Simulation summary

| Formula | Symmetry | Case | Functional | Remark | Surface energy [J/m²] | lab value |
|---|---|---|---|---|---|---|
| PdScTe (111) surface | F-43m, No. 216 | - | DFT-r2SCAN | - | 0.34 | - |
| ScBr2Cl (100) surface | C2/m, No. 12 | - | r²SCAN+D4 | - | 0.08 | - |
| HgAl2SiSb4 (211) surface | I-4, No. 82 | - | DFT-r2SCAN | may be polar | 0.60 | - |
| Bi5Te4 (0001) surface | P-3m1, No. 164 | - | r²SCAN+rVV10 | - | 0.25 | - |
| B2NOF7 (01-1) surface | P1, No. 1 | - | r²SCAN+rVV10 | - | 0.16 | - |
| Bi2Hg3O6 (10-14) surface | R-3c, No. 167 | - | r²SCAN+rVV10 | perhaps lowered by a distortion | 0.36 | - |
| GaSI7 (102) surface | Pc, No. 7 | - | DFT-r2SCAN | - | 0.06 | - |
| Ag3Au3Ge10P12 (100) surface | C2, No. 5 | - | r²SCAN+rVV10 | may be polar | 1.00 | - |
| Ba2SnSbO6 | Fm-3m | (210) surface | DFT-r2SCAN | - | 0.64 | - |
| Ba4Pb3Ti4Nb4O24 (210) surface | P-43m, No. 215 | - | DFT-r2SCAN | - | 1.16 | - |
| Ta2Ru4ZnSn | R-3m | (10-10) surface | DFT-r2SCAN | - | 2.90 | - |
| PrNdW2N6 (100) surface | P21/m, No. 11 | - | DFT-r2SCAN | - | 0.91 | - |
| CuBe2AlTe4 (103) surface | I-4, No. 82 | - | DFT-r2SCAN | - | 0.51 | - |
| Fe2Al3Si (331) surface | Fd-3m, No. 227 | - | DFT-r2SCAN | - | 1.66 | - |
| reidite (zirconium(IV) silicate) | I41/a, No. 88 | (103) slab | DFT-r2SCAN | - | 1.43 | - |
| PaCoGe (110) surface | F-43m, No. 216 | NM calculation | DFT-r2SCAN | - | 1.61 | - |
| IrPTe (201) surface | P213, No. 198 | - | DFT-r2SCAN | - | 1.40 | - |
| keatite (silicon(IV) oxide) | P43212, No. 96 | (111) slab | DFT-r2SCAN | may be polar | 2.05 | SiO2 (amorphous): mean surface energy = 0.27 J/m² (surface enthalpy) |
| Sr2SF2 (01-12) surface | P-3m1, No. 164 | - | DFT-r2SCAN | - | 0.54 | - |
| HfSeS | R3m | (01-18) surface | r²SCAN+rVV10 | - | 0.55 | - |
| CaCuZnTa2N5 (010) surface | Cc, No. 9 | - | DFT-r2SCAN | - | 1.24 | - |
| Pb4La4Ti7O24 (10-12) surface | P3, No. 143 | - | DFT-r2SCAN | - | 1.01 | - |
| KTaSe3 (11-22) surface | P63/mmc, No. 194 | - | r²SCAN+rVV10 | - | 0.25 | - |
| Ba2NiTeO6 (10-11) surface | P-3m1, No. 164 | - | r²SCAN+U | may be polar | 1.01 | - |